Computed values

We ran LDA on C₃₀H₁₈ (P2₁/c, monoclinic) and found that its reciprocal of the direction-averaged inverse hole effective mass is 1.501 mₑ.
When Ag2MgSiO4 (I-4) (at 4 GPa) is calculated with SCAN (remark: doubtful), the reciprocal of the direction-averaged inverse hole effective mass is 2.383 mₑ.
When chalcopyrite CuAlSe2 (I-42d) (+1.5% biaxial strain in the (100) plane) is calculated with MS-B86bl, the reciprocal of the direction-averaged inverse hole effective mass is 0.446 mₑ, the strain-induced change in total energy is 2.341 meV atom⁻¹ and the avg. in-plane stress (+ = tension) is 1.337 GPa.
When C₈H₇BrS₂ (P-1, triclinic) is calculated with r2SCAN+D3(BJ), the reciprocal of the direction-averaged inverse hole effective mass is 2.087 mₑ.
When CClN (I4mm) is calculated with LDA (remark: doubtful), the reciprocal of the direction-averaged inverse hole effective mass is 1.833 mₑ.
When Mg3Cd2HgSe6 (P3m1) is calculated with r2SCAN, the reciprocal of the direction-averaged inverse hole effective mass is 0.373 mₑ.
We ran mBEEF on carbon dioxide (CO₂) (P4₂/mnm, tetragonal) (at a pressure of 2 GPa) (remark: doubtful) and found that its reciprocal of the direction-averaged inverse hole effective mass is 2.680 mₑ.
When SrBa2Te3 (P-3m1) (on the lattice of SrPb2Te3) is calculated with LDA (VWN), the reciprocal of the direction-averaged inverse hole effective mass is 0.319 mₑ.
When C₁₉H₁₄F₆N₂ (P-1, triclinic) is calculated with optB88-vdW (remark: doubtful), the reciprocal of the direction-averaged inverse hole effective mass is 6.023 mₑ.
When SrB₂PtO₆ (R-3, rhombohedral) is calculated with mBJ, the reciprocal of the direction-averaged inverse hole effective mass is 2.721 mₑ.
We ran r2SCAN on MgLi₂SiS₄ (Ama2, orthorhombic) (remark: doubtful: the gap is so narrow that the bands may be inverted) and found that its reciprocal of the direction-averaged inverse hole effective mass is 1.011 mₑ.
We ran rev-vdW-DF2 on ordered Ba₁.₅Sr₀.₅GeO₃ (P-3m1, trigonal) (biaxially strained by -2% in the (10-10) plane) and found that its reciprocal of the direction-averaged inverse hole effective mass is 1.052 mₑ.
We ran OFR2 on Rb₂SrF₂I₂ (I4/mmm, tetragonal) and found that its reciprocal of the direction-averaged inverse hole effective mass is 1.112 mₑ.
When C₇H₅Cl₂NO₂ (P-1, triclinic) (in the unit cell of C₇H₅Br₂NO₂) is calculated with HSE06+D3(BJ) (remark: doubtful), the reciprocal of the direction-averaged inverse hole effective mass is 3.760 mₑ.
We ran r2SCAN on LaBi₂O₄Cl (P4/mmm, tetragonal) (biaxially strained by +1% in the (001) plane) and found that its reciprocal of the direction-averaged inverse hole effective mass is 1.107 mₑ, its optical transition energy (median) is 6.614 eV, its strain-induced change in total energy is 2.148 meV atom⁻¹ and its avg. in-plane stress (+ = tension) is 2.121 GPa.
We ran LDA on CsSe₃ (P-1, triclinic) (under uniaxial strain of +2.4% in the [001] direction, other dimensions fixed) and found that its reciprocal of the direction-averaged inverse hole effective mass is 2.452 mₑ.